HSE06 gives AsBa2PZr2 (No. 74) a formation energy per atom of -1.0 eV/atom.